DFT results

According to r²SCAN, the (0 0 1) face of HfPt5Al (space group P4/mmm, No. 123) has a surface energy of 2.0 J/m2.

At the r²SCAN level, the (1 2 0) face of PbZrO3 (space group Pnma, No. 62) shows a surface energy of 1.1 J/m2.

According to r²SCAN, the (110) surface of YHf2WRe5 (space group C2221) has a surface energy of 2.8 J/m2.

At the r²SCAN level, the (11-20) face of ZnAl6SiP8 (space group P3m1, No. 156) shows a surface energy of 1.0 J/m2.